Simulation summary

- bare NiSi(010), in the setting Pnma, whose b is the shortest axis, surface Si atom (bonded to 4 Ni and Si, and to Si of the adsorbate; 0.1 Å above the adsorbate-free surface's top heavy atom) beside intact adsorbed SiCl4, coverage 0.89 per nm²: RPBE ΔSCF on r2SCAN+rVV10 geometries (remark: its lab check passed, but had no case like this; the thin slab distorts; the surface is metastable, as it has a lower form; at best metastable, as a reacted form is lower) Fermi-referenced Si 2p3/2 XPS binding energy calibrated to a single measured peak 99.37 eV, Si 2p3/2 chemical shift referenced to the substrate's own Si 2p3/2 line -0.30 eV
- α-cristobalite SiO2(101) with 4.9 single silanols per nm², Si atom (in a molecule with no bond to the surface; bonded to 4 O) of intact adsorbed Si(OEt)4, coverage 0.61 per nm²: HSE06 ΔSCF on r2SCAN+rVV10 geometries (remark: its lab check passed, but had no case like this) Si 2p3/2 BE (vs. E_vac of the adsorbate-free surface, one-point calibration to experiment) 108.43 eV, Si 2p3/2 chemical shift referenced to the substrate's own Si 2p3/2 line -0.26 eV
- bare CoSi2(111), ending in a Si-Co-Si trilayer, surface Si atom (bonded to 3 Co and 2 Si, and to Cl of the adsorbate; level with the adsorbate-free surface's top heavy atom; one of 2 alike) beside intact adsorbed InCl3, coverage 0.91 per nm²: r2SCAN ΔSCF on r2SCAN+rVV10 geometries (remark: its lab check passed, but had no case like this; at best metastable, as a reacted form is lower) Fermi-referenced Si 2p3/2 XPS binding energy calibrated to a single measured peak 99.68 eV, Si 2p3/2 chemical shift referenced to the substrate's own Si 2p3/2 line 0.29 eV, initial-state part of BE(Si 2p3/2) − BE(substrate Si 2p3/2) 0.33 eV, relaxation contribution to the Si 2p3/2 chemical shift with respect to the substrate peak -0.04 eV
- bare (0001) β-Si3N4, surface Si atom (bonded to 3 N, and to Cl of the adsorbate; 0.2 Å below the adsorbate-free surface's top heavy atom) beside reacted AlMe2Cl (split into Al (on N), 2 × CH3 (on Si) and Cl (on Si)), surface coverage 0.67 nm⁻²: PBEsol ΔSCF on r2SCAN+rVV10 geometries (remark: its lab check passed, but had no case like this; the surface is metastable, as it has a lower form; other products may be lower) Si 2p3/2 BE (vs. E_vac of the adsorbate-free surface, one-point calibration to experiment) 107.69 eV, Si 2p3/2 chemical shift referenced to the substrate's own Si 2p3/2 line 0.96 eV
- Si(100)-(2×1), with one Cl on each dimer atom, surface Si atom (bonded to Cl and 3 Si; 1.9 Å below the surface's top heavy atom; one of 8 alike): HSE06 ΔSCF on r2SCAN+rVV10 geometries Si 2p3/2 BE (vs. E_vac, one-point calibration to experiment) 105.94 eV, Si 2p3/2 chemical shift referenced to the substrate's own Si 2p3/2 line 0.87 eV
- amorphous Al2O3 bearing 7.2 OH groups per square nanometer, Si atom (bonded to 4 F, and to O of the surface) of intact adsorbed SiF4, surface coverage 0.90 nm⁻²: PBEsol ΔSCF on r2SCAN+rVV10 geometries (remark: its lab check passed, but had no case like this; one small patch, and a learned potential made the glass; the surface is metastable, as it has a lower form; a bond of the surface opens) Si 2p3/2 BE (vs. E_vac of the adsorbate-free surface, one-point calibration to experiment) 109.18 eV
- bare C54-phase TiSi2(001), surface Si atom (bonded to 4 Ti and 3 Si, and to Ga of the adsorbate; level with the adsorbate-free surface's top heavy atom) beside reacted GaMe3 (split into C2H6Ga (on Si and Ti) and CH3 (on Si and Ti)), surface coverage 0.64 nm⁻²: PBEsol ΔSCF on r2SCAN+rVV10 geometries (remark: its lab check passed, but had no case like this; the thin slab distorts; the surface is metastable, as it has a lower form; other products may be lower) Fermi-referenced Si 2p3/2 XPS binding energy calibrated to a single measured peak 99.20 eV, Si 2p3/2 chemical shift referenced to the substrate's own Si 2p3/2 line 0.04 eV